With r2SCAN, we obtain for an O atom (bonded to 2 In and 2 Zn at 2.03 to 2.16 Å) in low-density non-crystalline InGaZnO4 (mass density 5.24 g/cm³) (defect-free, quenched sample 2) (remark: such values missed their lab check; a learned potential made the glass; the sign means little, as η is near 1) a ¹⁷O quadrupole coupling C_Q (eQV_zz/h) of 2.23 MHz and an electric-field-gradient (EFG) asymmetry η of 0.92. With HSE06 on r2SCAN geometries, we obtain for an O atom (bonded to 1 In and 2 Ga; 3.28 Å from the defect) at an O vacancy holding one H (charge -1; as H on metal; the missing O was bonded to 1 In and 2 Ga; nearest metals In at 1.5 Å, Ga at 1.7 Å, Ga at 2.7 Å, Ga at 3.5 Å and In at 3.7 Å) in amorphous indium-gallium oxide (1:1 In:Ga) (remark: such values missed their lab check; a learned potential made the glass; metals trap two of the electrons, and in HSE06 such forms are almost never as stable as charge +1) a ¹⁷O quadrupole coupling C_Q (eQV_zz/h) of 5.37 MHz.